Computed values

formula	case	theory	remark	initial-state energy relative to the isolated neutral passivated site and gas-phase H2O [eV]	transition-state energy E_TS referenced to the isolated neutral passivated dangling bond and H2O(g) [eV]
a Si dangling bond (backed by three O) near the interface of SiO2 on Si0.5Ge0.5(001) strained to Si	3.6 Å into the amorphous SiO2 from interface 2, total charge 0, reaction: Si-H + H2O → Si-OH + H2	r²SCAN	one path at one site in one model; an end point may not be fully relaxed; not checked against measurements	-0.29	1.22